Computed values

Crystal; Space group; System; Method; Remark; Result
monoclinic silver gallium selenide (Ag2GaSe3); Cc, #9; (110) surface plane; RPBE; relaxed again to a volume 10% larger than its try's; RPBE-calculated adsorption energy E_ads for OH 0.74 eV
orthorhombic neodymium cobalt silicide (NdCoSi2); Cmcm, #63; -; RPBE; −1.56 eV and −1.21 eV on other faces; RPBE-calculated adsorption energy E_ads for OH -0.80 eV
CaNiGe; P4/nmm; (001) surface; RPBE; -; RPBE-calculated adsorption energy E_ads for OH -1.30 eV
orthorhombic intermetallic FeCo6Al5; Cmmm, #65; (010) surface plane, slab: large; RPBE; -; RPBE-calculated adsorption energy E_ads for OH -0.27 eV
cubic intermetallic Co2VGa; Fm-3m, #225; (110) surface plane, slab: large; RPBE; -; RPBE-calculated adsorption energy E_ads for OH -0.847 eV
hexagonal zirconium copper silicide (Zr3Cu4Si2); P-62m, #189; (11-21) surface plane; RPBE; -; "RPBE-calculated adsorption energy E_ads for OH -1.78 eV; energy of chlorine adsorption with the revised Perdew–Burke–Ernzerhof (RPBE) functional -2.24 eV; ΔE(*Cl) − ΔE(*OH) (GGA-RPBE) -0.46 eV"
orthorhombic nickel iridium oxide (NiIrO4); Cmmm, #65; (010) surface plane; RPBE; -; "RPBE-calculated adsorption energy E_ads for OH 1.54 eV; RPBE-calculated adsorption energy E_ads for OOH 4.80 eV; ΔE_OH* − ΔE_OOH* calculated with RPBE -3.262 eV"
tetragonal intermetallic Ta5Nb2; I4/mmm, #139; -; RPBE; -; "RPBE-calculated adsorption energy E_ads for OH -1.462 eV; ΔE(*H) − ΔE(*OH) (GGA-RPBE) 0.92 eV"
hexagonal intermetallic LiCu2Sn; P63/mmc, #194; (11-20) surface plane; RPBE; -; RPBE-calculated adsorption energy E_ads for OH -0.86 eV
melonite (NiTe2); -; (0001) surface plane; RPBE; -; "RPBE-calculated adsorption energy E_ads for OH 1.00 eV; RPBE-calculated adsorption energy E_ads for OOH 4.28 eV; ΔE_OH* − ΔE_OOH* calculated with RPBE -3.276 eV"
orthorhombic titanium niobium molybdenum boride (Ti3Nb2MoB4); Amm2, #38; (100) surface plane, slab: large; RPBE; -; RPBE-calculated adsorption energy E_ads for OH -2.155 eV
hexagonal intermetallic Y2In; P63/mmc, #194; (11-20) surface plane; RPBE; -; "RPBE-calculated adsorption energy E_ads for OH -2.56 eV; RPBE-calculated adsorption energy E_ads for OOH 2.00 eV; ΔE_OH* − ΔE_OOH* calculated with RPBE -4.558 eV"
orthorhombic In3AsTe2; Immm, #71; (010) surface plane; RPBE; -; RPBE-calculated adsorption energy E_ads for OH 0.55 eV
rhombohedral intermetallic ZnAl; R-3m, #166; (0001) surface plane; RPBE; relaxed again to a volume 9% larger than its try's; "RPBE-calculated adsorption energy E_ads for OH 0.05 eV; RPBE-calculated adsorption energy E_ads for OOH 3.44 eV; ΔE_OH* − ΔE_OOH* calculated with RPBE -3.388 eV"
tetragonal zirconium silicide (Zr2Si); I4/mcm, #140; -; RPBE; −2.26 eV and −2.05 eV on other faces; RPBE-calculated adsorption energy E_ads for OH -1.867 eV
hexagonal intermetallic PrMgIn; P-62m, #189; (11-21) surface plane; RPBE; -; "RPBE-calculated adsorption energy E_ads for OH -2.01 eV; energy of chlorine adsorption with the revised Perdew–Burke–Ernzerhof (RPBE) functional -2.54 eV; ΔE(*Cl) − ΔE(*OH) (GGA-RPBE) -0.532 eV"
orthorhombic intermetallic TaPd5; Cmmm, #65; (010) surface plane, slab: large; RPBE; -; "RPBE-calculated adsorption energy E_ads for OH 0.64 eV; RPBE-calculated adsorption energy E_ads for H2O -0.08 eV; ΔE_OH* − ΔE_H2O* calculated with RPBE 0.72 eV"
orthorhombic strontium copper germanide (Sr2Cu3Ge5); Ibam, #72; (101) surface plane, slab: large; RPBE; -; "RPBE-calculated adsorption energy E_ads for OH -0.33 eV; RPBE-calculated adsorption energy E_ads for CO -0.65 eV; ΔE_OH* − ΔE_CO* calculated with RPBE 0.31 eV"
orthorhombic copper nickel oxide (CuNi3O6); Cmmm, #65; (100) surface plane; RPBE; -; "RPBE-calculated adsorption energy E_ads for OH 0.36 eV; RPBE-calculated adsorption energy E_ads for OOH 3.45 eV; ΔE_OH* − ΔE_OOH* calculated with RPBE -3.083 eV"
tetragonal scandium hafnium tantalum germanide (ScHf4TaGe4); P4/m, #83; (001) surface plane, slab: large; RPBE; -; RPBE-calculated adsorption energy E_ads for OH -2.312 eV
cubic copper indium oxide (Cu6InO8); Fm-3m, #225; (111) surface plane; RPBE; -; RPBE-calculated adsorption energy E_ads for OH 0.97 eV
CaCu2O3; Pmmn; (110) surface; RPBE; relaxed again to a c axis 9% longer than its try's; RPBE-calculated adsorption energy E_ads for OH 0.34 eV
Pd4Ag7Au; P-1; -; RPBE; relaxed again to a volume 9% larger than its try's; "RPBE-calculated adsorption energy E_ads for OH 0.86 eV; RPBE-calculated adsorption energy E_ads for OOH 4.15 eV; ΔE_OH* − ΔE_OOH* calculated with RPBE -3.286 eV"
Ti3AlC2; P63/mmc; (10-10) surface, slab: large; RPBE; -; RPBE-calculated adsorption energy E_ads for OH -1.669 eV
Pd3PtS4; P42/m; -; RPBE; +0.67 eV on another face; RPBE-calculated adsorption energy E_ads for OH 0.47 eV
cubic intermetallic MgNi2Sn; Fm-3m, #225; (110) surface plane; RPBE; -; "RPBE-calculated adsorption energy E_ads for OH -0.50 eV; energy of chlorine adsorption with the revised Perdew–Burke–Ernzerhof (RPBE) functional -1.31 eV; ΔE(*Cl) − ΔE(*OH) (GGA-RPBE) -0.81 eV"
orthorhombic CaB2C6; Fmm2, #42; (010) surface plane; RPBE; -; "RPBE-calculated adsorption energy E_ads for OH -1.40 eV; RPBE-calculated adsorption energy E_ads for H2O -0.86 eV; ΔE_OH* − ΔE_H2O* calculated with RPBE -0.54 eV"
CdI2-type TiTe2; -; (0001) surface plane, slab: large; RPBE; -; RPBE-calculated adsorption energy E_ads for OH 1.63 eV
Ru2AlGe; Fm-3m; (110) surface; RPBE; -; RPBE-calculated adsorption energy E_ads for OH -0.20 eV
DyIr2Si2; I4/mmm; (001) surface; RPBE; -; RPBE-calculated adsorption energy E_ads for OH -1.32 eV
orthorhombic zirconium nickel silicide (ZrNiSi); Pnma, #62; (010) surface plane; RPBE; -; RPBE-calculated adsorption energy E_ads for OH -1.78 eV
CoRh2O4; Fd-3m; (100) surface, slab: large; RPBE; -; RPBE-calculated adsorption energy E_ads for OH -0.34 eV